First-principles data

r²SCAN predicts that chalcopyrite silver aluminum sulfide has a K_0 of 70 GPa.
r2SCAN+rVV10 predicts that VO2(OH)·H2O in Pc has a ρ of 2.95 g/cm^3, an energy relative to competing phases of 29 meV per atom and a cohesive energy of the solid of 4.59 eV/atom. As measured, V2O5(H2O)3 (navajoite) has a density of 2.56 g/cm³.
r2SCAN+rVV10 predicts that K3SbH2 in P4mm has a formation enthalpy of -0.42 eV/atom.
r²SCAN predicts that a Mg4GeS2(211) slab in Fd-3m has a surface energy σ of 0.45 J/m2.